Computed values

| crystal | space group | system | functional | magnetic-ion character at the poorer band edge in DMFT, set to 0 if gapless or if a wide band determines the gap [%] |
|---|---|---|---|---|
| Fe₄CoAs₄ | I4/m | double counting: fixed, kelvin: 600 | r2SCAN+DMFT at 600 K with a fixed double counting | 0.00 |
| Cr3Si-type V₃Ni | - | double counting: fixed, kelvin: 600 | r2SCAN+DMFT at 600 K with a fixed double counting | 0.00 |
| Cr2GeO6 | P42/mnm | double counting: following, kelvin: 600 | r2SCAN+DMFT at 600 K | 0.00 |
| C14 MgCo2 | P63/mmc | double counting: fixed, kelvin: 600 | r2SCAN+DMFT at 600 K with a fixed double counting | 0.00 |
| Co₃PtN | Pm-3m | double counting: fixed, kelvin: 600 | r2SCAN+DMFT at 600 K with a fixed double counting | 0.00 |